We ran binary-encounter-Bethe (BEB) theory on Hartree-Fock orbitals with an ωB97M-V threshold on gaseous Rh(acac)(C2H4)2 (name: (acetylacetonato)bis(ethylene)rhodium) (remark: not checked against measurements; Hartree-Fock's electronic state may differ from DFT's) and found that its total electron-impact ionization cross section at 8 eV is 0.141 Å², its total electron-impact ionization cross section at 10 eV is 0.642 Å², its total electron-impact ionization cross section at 12 eV is 1.84 Å², its total electron-impact ionization cross section at 15 eV is 4.41 Å², its total electron-impact ionization cross section at 20 eV is 10.3 Å² and its total electron-impact ionization cross section at 30 eV is 19.7 Å².

When gaseous SiH2(OMe2) (name: (dimethyl ether)dihydridosilicon) is calculated with binary-encounter-Bethe (BEB) theory on Hartree-Fock orbitals with an ωB97M-V threshold (remark: not checked against measurements), the total electron-impact ionization cross section at 8 eV is 0.135 Å², the total electron-impact ionization cross section at 10 eV is 0.973 Å², the total electron-impact ionization cross section at 12 eV is 1.78 Å², the total electron-impact ionization cross section at 15 eV is 3.05 Å², the total electron-impact ionization cross section at 20 eV is 5.36 Å² and the total electron-impact ionization cross section at 30 eV is 8.82 Å².

We ran binary-encounter-Bethe (BEB) theory on Hartree-Fock orbitals with an ωB97M-V threshold on gaseous Ru(Me-amd)2(CO)2 (name: dicarbonylbis(N,N'-dimethylacetamidinato)ruthenium) (remark: not checked against measurements; Hartree-Fock's electronic state may differ from DFT's) and found that its total electron-impact ionization cross section at 8 eV is 0.427 Å², its total electron-impact ionization cross section at 10 eV is 1.34 Å², its total electron-impact ionization cross section at 12 eV is 2.69 Å², its total electron-impact ionization cross section at 15 eV is 5.50 Å², its total electron-impact ionization cross section at 20 eV is 12.7 Å² and its total electron-impact ionization cross section at 30 eV is 24.7 Å².

When gaseous SiEt (name: ethylsilicon) is calculated with binary-encounter-Bethe (BEB) theory on Hartree-Fock orbitals with an ωB97M-V threshold (remark: not checked against measurements), the total electron-impact ionization cross section at 8 eV is 0.337 Å², the total electron-impact ionization cross section at 10 eV is 0.946 Å², the total electron-impact ionization cross section at 12 eV is 1.74 Å², the total electron-impact ionization cross section at 15 eV is 2.88 Å², the total electron-impact ionization cross section at 20 eV is 5.08 Å² and the total electron-impact ionization cross section at 30 eV is 7.89 Å².

We ran binary-encounter-Bethe (BEB) theory on Hartree-Fock orbitals with an ωB97M-V threshold on gaseous Mg(NH2)(NEtMe) (name: amido(ethylmethylamido)magnesium) (remark: not checked against measurements) and found that its total electron-impact ionization cross section at 8 eV is 0.144 Å², its total electron-impact ionization cross section at 10 eV is 0.707 Å², its total electron-impact ionization cross section at 12 eV is 1.46 Å², its total electron-impact ionization cross section at 15 eV is 3.00 Å², its total electron-impact ionization cross section at 20 eV is 6.45 Å² and its total electron-impact ionization cross section at 30 eV is 11.4 Å².

When gaseous ZnCp (name: (cyclopentadienyl)zinc) is calculated with binary-encounter-Bethe (BEB) theory on Hartree-Fock orbitals with an ωB97M-V threshold (remark: not checked against measurements), the total electron-impact ionization cross section at 8 eV is 0.0311 Å², the total electron-impact ionization cross section at 10 eV is 0.886 Å², the total electron-impact ionization cross section at 12 eV is 1.95 Å², the total electron-impact ionization cross section at 15 eV is 3.30 Å², the total electron-impact ionization cross section at 20 eV is 5.95 Å² and the total electron-impact ionization cross section at 30 eV is 9.83 Å².

We ran binary-encounter-Bethe (BEB) theory on Hartree-Fock orbitals with an ωB97M-V threshold on gaseous Ta(NH2)2 (name: diamidotantalum) (remark: not checked against measurements; Hartree-Fock's electronic state may differ from DFT's) and found that its total electron-impact ionization cross section at 8 eV is 0.374 Å², its total electron-impact ionization cross section at 10 eV is 1.30 Å², its total electron-impact ionization cross section at 12 eV is 2.26 Å², its total electron-impact ionization cross section at 15 eV is 3.77 Å², its total electron-impact ionization cross section at 20 eV is 6.01 Å² and its total electron-impact ionization cross section at 30 eV is 8.82 Å².

We ran binary-encounter-Bethe (BEB) theory on Hartree-Fock orbitals with an ωB97M-V threshold on gaseous Mo(CO)2(CNMe) (name: dicarbonyl(methyl isocyanide)molybdenum) (remark: not checked against measurements; Hartree-Fock's electronic state may differ from DFT's) and found that its total electron-impact ionization cross section at 8 eV is 0.385 Å², its total electron-impact ionization cross section at 10 eV is 1.67 Å², its total electron-impact ionization cross section at 12 eV is 2.81 Å², its total electron-impact ionization cross section at 15 eV is 4.40 Å², its total electron-impact ionization cross section at 20 eV is 7.76 Å² and its total electron-impact ionization cross section at 30 eV is 13.0 Å².

When gaseous Co(NH2)(chd) (name: amido(1,3-cyclohexadiene)cobalt) is calculated with binary-encounter-Bethe (BEB) theory on Hartree-Fock orbitals with an ωB97M-V threshold (remark: not checked against measurements; its ionization threshold is unsure; Hartree-Fock's electronic state may differ from DFT's; a ground state's spin is unsure), the total electron-impact ionization cross section at 8 eV is 0.146 Å², the total electron-impact ionization cross section at 10 eV is 0.720 Å², the total electron-impact ionization cross section at 12 eV is 1.54 Å², the total electron-impact ionization cross section at 15 eV is 3.19 Å², the total electron-impact ionization cross section at 20 eV is 6.78 Å² and the total electron-impact ionization cross section at 30 eV is 12.3 Å².

When gaseous GaH(NMe2) (name: (dimethylamido)hydridogallium) is calculated with binary-encounter-Bethe (BEB) theory on Hartree-Fock orbitals with an ωB97M-V threshold (remark: not checked against measurements), the total electron-impact ionization cross section at 8 eV is 0.0392 Å², the total electron-impact ionization cross section at 10 eV is 0.446 Å², the total electron-impact ionization cross section at 12 eV is 1.02 Å², the total electron-impact ionization cross section at 15 eV is 2.08 Å², the total electron-impact ionization cross section at 20 eV is 4.46 Å² and the total electron-impact ionization cross section at 30 eV is 7.87 Å².

We ran binary-encounter-Bethe (BEB) theory on Hartree-Fock orbitals with an ωB97M-V threshold on gaseous GeMe3(NC4H8) (name: trimethyl(pyrrolidino)germane) (remark: not checked against measurements) and found that its total electron-impact ionization cross section at 8 eV is 0.0423 Å², its total electron-impact ionization cross section at 10 eV is 0.458 Å², its total electron-impact ionization cross section at 12 eV is 1.01 Å², its total electron-impact ionization cross section at 15 eV is 3.01 Å², its total electron-impact ionization cross section at 20 eV is 8.40 Å² and its total electron-impact ionization cross section at 30 eV is 16.4 Å².

When gaseous Ti(NMe2)(OH)2 (name: (dimethylamido)dihydroxotitanium) is calculated with binary-encounter-Bethe (BEB) theory on Hartree-Fock orbitals with an ωB97M-V threshold (remark: not checked against measurements; Hartree-Fock's electronic state may differ from DFT's), the total electron-impact ionization cross section at 8 eV is 0.159 Å², the total electron-impact ionization cross section at 10 eV is 0.484 Å², the total electron-impact ionization cross section at 12 eV is 0.898 Å², the total electron-impact ionization cross section at 15 eV is 2.07 Å², the total electron-impact ionization cross section at 20 eV is 5.02 Å² and the total electron-impact ionization cross section at 30 eV is 9.60 Å².

We ran binary-encounter-Bethe (BEB) theory on Hartree-Fock orbitals with an ωB97M-V threshold on gaseous Rh(acac)(cod) (name: (acetylacetonato)(1,5-cyclooctadiene)rhodium) (remark: not checked against measurements; Hartree-Fock's electronic state may differ from DFT's) and found that its total electron-impact ionization cross section at 8 eV is 0.222 Å², its total electron-impact ionization cross section at 10 eV is 0.808 Å², its total electron-impact ionization cross section at 12 eV is 2.33 Å², its total electron-impact ionization cross section at 15 eV is 5.65 Å², its total electron-impact ionization cross section at 20 eV is 13.4 Å² and its total electron-impact ionization cross section at 30 eV is 25.4 Å².

When gaseous Hf(NMe2)2 (name: bis(dimethylamido)hafnium) is calculated with binary-encounter-Bethe (BEB) theory on Hartree-Fock orbitals with an ωB97M-V threshold (remark: not checked against measurements; Hartree-Fock's electronic state may differ from DFT's), the total electron-impact ionization cross section at 8 eV is 1.29 Å², the total electron-impact ionization cross section at 10 eV is 2.54 Å², the total electron-impact ionization cross section at 12 eV is 3.93 Å², the total electron-impact ionization cross section at 15 eV is 5.98 Å², the total electron-impact ionization cross section at 20 eV is 10.1 Å² and the total electron-impact ionization cross section at 30 eV is 15.9 Å².

We ran binary-encounter-Bethe (BEB) theory on Hartree-Fock orbitals with an ωB97M-V threshold on gaseous Fe(dmbd)(CO)2 (name: dicarbonyl(2,3-dimethylbutadiene)iron) (remark: not checked against measurements; Hartree-Fock's electronic state may differ from DFT's; a ground state's spin is unsure) and found that its total electron-impact ionization cross section at 8 eV is 0.106 Å², its total electron-impact ionization cross section at 10 eV is 0.715 Å², its total electron-impact ionization cross section at 12 eV is 1.39 Å², its total electron-impact ionization cross section at 15 eV is 2.65 Å², its total electron-impact ionization cross section at 20 eV is 6.31 Å² and its total electron-impact ionization cross section at 30 eV is 13.0 Å².

When gaseous Hf(NMe2)3 (name: tris(dimethylamido)hafnium) is calculated with binary-encounter-Bethe (BEB) theory on Hartree-Fock orbitals with an ωB97M-V threshold (remark: not checked against measurements; Hartree-Fock's electronic state may differ from DFT's), the total electron-impact ionization cross section at 8 eV is 0.979 Å², the total electron-impact ionization cross section at 10 eV is 1.86 Å², the total electron-impact ionization cross section at 12 eV is 3.15 Å², the total electron-impact ionization cross section at 15 eV is 5.56 Å², the total electron-impact ionization cross section at 20 eV is 11.2 Å² and the total electron-impact ionization cross section at 30 eV is 19.6 Å².

When gaseous Ru(allyl)2(CO) (name: bis(allyl)(carbonyl)ruthenium) is calculated with binary-encounter-Bethe (BEB) theory on Hartree-Fock orbitals with an ωB97M-V threshold (remark: not checked against measurements; Hartree-Fock's electronic state may differ from DFT's), the total electron-impact ionization cross section at 8 eV is 0.0432 Å², the total electron-impact ionization cross section at 10 eV is 0.539 Å², the total electron-impact ionization cross section at 12 eV is 1.46 Å², the total electron-impact ionization cross section at 15 eV is 3.46 Å², the total electron-impact ionization cross section at 20 eV is 7.78 Å² and the total electron-impact ionization cross section at 30 eV is 14.6 Å².

When gaseous Sb(SH) (name: (sulfanyl)antimony) is calculated with binary-encounter-Bethe (BEB) theory on Hartree-Fock orbitals with an ωB97M-V threshold (remark: not checked against measurements), the total electron-impact ionization cross section at 8 eV is 0.0135 Å², the total electron-impact ionization cross section at 10 eV is 0.516 Å², the total electron-impact ionization cross section at 12 eV is 1.49 Å², the total electron-impact ionization cross section at 15 eV is 3.14 Å², the total electron-impact ionization cross section at 20 eV is 5.41 Å² and the total electron-impact ionization cross section at 30 eV is 7.91 Å².

When gaseous GeEt (name: ethylgermanium) is calculated with binary-encounter-Bethe (BEB) theory on Hartree-Fock orbitals with an ωB97M-V threshold (remark: not checked against measurements), the total electron-impact ionization cross section at 8 eV is 0.317 Å², the total electron-impact ionization cross section at 10 eV is 1.00 Å², the total electron-impact ionization cross section at 12 eV is 1.83 Å², the total electron-impact ionization cross section at 15 eV is 2.99 Å², the total electron-impact ionization cross section at 20 eV is 5.21 Å² and the total electron-impact ionization cross section at 30 eV is 8.04 Å².

We ran binary-encounter-Bethe (BEB) theory on Hartree-Fock orbitals with an ωB97M-V threshold on gaseous Sc(MeCp)3 (name: tris(methylcyclopentadienyl)scandium) (remark: not checked against measurements; Hartree-Fock's electronic state may differ from DFT's) and found that its total electron-impact ionization cross section at 8 eV is 0.400 Å², its total electron-impact ionization cross section at 10 eV is 2.22 Å², its total electron-impact ionization cross section at 12 eV is 4.62 Å², its total electron-impact ionization cross section at 15 eV is 8.42 Å², its total electron-impact ionization cross section at 20 eV is 17.3 Å² and its total electron-impact ionization cross section at 30 eV is 30.6 Å².

We ran binary-encounter-Bethe (BEB) theory on Hartree-Fock orbitals with an ωB97M-V threshold on gaseous Mo(OMe)4 (name: tetramethoxomolybdenum) (remark: not checked against measurements; its ionization threshold is unsure; Hartree-Fock's electronic state may differ from DFT's; a ground state's spin is unsure) and found that its total electron-impact ionization cross section at 8 eV is 0.265 Å², its total electron-impact ionization cross section at 10 eV is 0.694 Å², its total electron-impact ionization cross section at 12 eV is 1.08 Å², its total electron-impact ionization cross section at 15 eV is 2.75 Å², its total electron-impact ionization cross section at 20 eV is 6.66 Å² and its total electron-impact ionization cross section at 30 eV is 13.5 Å².

When gaseous HfI (name: hafnium monoiodide) is calculated with binary-encounter-Bethe (BEB) theory on Hartree-Fock orbitals with an ωB97M-V threshold (remark: not checked against measurements; its ionization threshold is unsure; Hartree-Fock's electronic state may differ from DFT's), the total electron-impact ionization cross section at 8 eV is 0.340 Å², the total electron-impact ionization cross section at 10 eV is 1.34 Å², the total electron-impact ionization cross section at 12 eV is 2.84 Å², the total electron-impact ionization cross section at 15 eV is 5.26 Å², the total electron-impact ionization cross section at 20 eV is 7.96 Å² and the total electron-impact ionization cross section at 30 eV is 10.5 Å².

When gaseous Ag(allyl) (name: (allyl)silver) is calculated with binary-encounter-Bethe (BEB) theory on Hartree-Fock orbitals with an ωB97M-V threshold (remark: not checked against measurements; Hartree-Fock's electronic state may differ from DFT's), the total electron-impact ionization cross section at 8 eV is 0.167 Å², the total electron-impact ionization cross section at 10 eV is 0.757 Å², the total electron-impact ionization cross section at 12 eV is 1.43 Å², the total electron-impact ionization cross section at 15 eV is 2.75 Å², the total electron-impact ionization cross section at 20 eV is 5.50 Å² and the total electron-impact ionization cross section at 30 eV is 9.35 Å².

We ran binary-encounter-Bethe (BEB) theory on Hartree-Fock orbitals with an ωB97M-V threshold on gaseous TiF2(NMe2) (name: (dimethylamido)difluorotitanium) (remark: not checked against measurements; Hartree-Fock's electronic state may differ from DFT's) and found that its total electron-impact ionization cross section at 8 eV is 0.0175 Å², its total electron-impact ionization cross section at 10 eV is 0.225 Å², its total electron-impact ionization cross section at 12 eV is 0.538 Å², its total electron-impact ionization cross section at 15 eV is 1.14 Å², its total electron-impact ionization cross section at 20 eV is 3.19 Å² and its total electron-impact ionization cross section at 30 eV is 7.01 Å².

When gaseous Nb(NMe2)3 (name: tris(dimethylamido)niobium) is calculated with binary-encounter-Bethe (BEB) theory on Hartree-Fock orbitals with an ωB97M-V threshold (remark: not checked against measurements; Hartree-Fock's electronic state may differ from DFT's), the total electron-impact ionization cross section at 8 eV is 0.466 Å², the total electron-impact ionization cross section at 10 eV is 1.33 Å², the total electron-impact ionization cross section at 12 eV is 2.64 Å², the total electron-impact ionization cross section at 15 eV is 5.19 Å², the total electron-impact ionization cross section at 20 eV is 11.1 Å² and the total electron-impact ionization cross section at 30 eV is 19.8 Å².

When gaseous Zr(OiPr)2 (name: diisopropoxozirconium) is calculated with binary-encounter-Bethe (BEB) theory on Hartree-Fock orbitals with an ωB97M-V threshold (remark: not checked against measurements; Hartree-Fock's electronic state may differ from DFT's; a ground state's spin is unsure; spin-contaminated), the total electron-impact ionization cross section at 8 eV is 1.43 Å², the total electron-impact ionization cross section at 10 eV is 2.48 Å², the total electron-impact ionization cross section at 12 eV is 3.29 Å², the total electron-impact ionization cross section at 15 eV is 5.19 Å², the total electron-impact ionization cross section at 20 eV is 9.88 Å² and the total electron-impact ionization cross section at 30 eV is 16.9 Å².

When gaseous Hf(MeCp)(NMe2)3 (name: tris(dimethylamido)(methylcyclopentadienyl)hafnium) is calculated with binary-encounter-Bethe (BEB) theory on Hartree-Fock orbitals with an ωB97M-V threshold (remark: not checked against measurements; Hartree-Fock's electronic state may differ from DFT's), the total electron-impact ionization cross section at 8 eV is 0.207 Å², the total electron-impact ionization cross section at 10 eV is 1.25 Å², the total electron-impact ionization cross section at 12 eV is 2.96 Å², the total electron-impact ionization cross section at 15 eV is 6.35 Å², the total electron-impact ionization cross section at 20 eV is 14.7 Å² and the total electron-impact ionization cross section at 30 eV is 27.5 Å².

When gaseous RhMe(CO) (name: carbonyl(methyl)rhodium) is calculated with binary-encounter-Bethe (BEB) theory on Hartree-Fock orbitals with an ωB97M-V threshold (remark: not checked against measurements; Hartree-Fock's electronic state may differ from DFT's), the total electron-impact ionization cross section at 8 eV is 0.0284 Å², the total electron-impact ionization cross section at 10 eV is 0.352 Å², the total electron-impact ionization cross section at 12 eV is 1.03 Å², the total electron-impact ionization cross section at 15 eV is 2.30 Å², the total electron-impact ionization cross section at 20 eV is 4.67 Å² and the total electron-impact ionization cross section at 30 eV is 8.16 Å².

We ran binary-encounter-Bethe (BEB) theory on Hartree-Fock orbitals with an ωB97M-V threshold on gaseous TaCl3I (name: trichloroiodotantalum) (remark: not checked against measurements; Hartree-Fock's electronic state may differ from DFT's) and found that its total electron-impact ionization cross section at 8 eV is 0.0636 Å², its total electron-impact ionization cross section at 10 eV is 0.317 Å², its total electron-impact ionization cross section at 12 eV is 0.843 Å², its total electron-impact ionization cross section at 15 eV is 2.79 Å², its total electron-impact ionization cross section at 20 eV is 7.42 Å² and its total electron-impact ionization cross section at 30 eV is 13.0 Å².

When gaseous TaMe2 (name: dimethyltantalum) is calculated with binary-encounter-Bethe (BEB) theory on Hartree-Fock orbitals with an ωB97M-V threshold (remark: not checked against measurements; Hartree-Fock's electronic state may differ from DFT's), the total electron-impact ionization cross section at 8 eV is 0.298 Å², the total electron-impact ionization cross section at 10 eV is 1.16 Å², the total electron-impact ionization cross section at 12 eV is 2.11 Å², the total electron-impact ionization cross section at 15 eV is 3.63 Å², the total electron-impact ionization cross section at 20 eV is 6.48 Å² and the total electron-impact ionization cross section at 30 eV is 9.85 Å².

We ran binary-encounter-Bethe (BEB) theory on Hartree-Fock orbitals with an ωB97M-V threshold on gaseous HfCp2Cl (name: chlorobis(cyclopentadienyl)hafnium) (remark: not checked against measurements; Hartree-Fock's electronic state may differ from DFT's) and found that its total electron-impact ionization cross section at 8 eV is 0.515 Å², its total electron-impact ionization cross section at 10 eV is 1.31 Å², its total electron-impact ionization cross section at 12 eV is 3.04 Å², its total electron-impact ionization cross section at 15 eV is 6.16 Å², its total electron-impact ionization cross section at 20 eV is 12.2 Å² and its total electron-impact ionization cross section at 30 eV is 20.8 Å².

When gaseous PbH (name: lead monohydride) is calculated with binary-encounter-Bethe (BEB) theory on Hartree-Fock orbitals with an ωB97M-V threshold (remark: not checked against measurements; too low, as an outer core shell is left out), the total electron-impact ionization cross section at 8 eV is 0.225 Å², the total electron-impact ionization cross section at 10 eV is 0.930 Å², the total electron-impact ionization cross section at 12 eV is 1.89 Å², the total electron-impact ionization cross section at 15 eV is 3.00 Å², the total electron-impact ionization cross section at 20 eV is 4.29 Å² and the total electron-impact ionization cross section at 30 eV is 5.51 Å².